{"compound": "Cs3PaSn2Te6", "space_group": "No. 12", "system": "119Sn Mössbauer parameters", "method": "r²SCAN+rVV10", "isomer shift against CaSnO3 or SnO2 (Sn) [mm/s]": 3.66, "quadrupole splitting (Sn) [mm/s]": 0.14, "field gradient Vzz (Sn) [×10²¹ V/m²]": -1.69, "field gradient's asymmetry (Sn)": 0.23}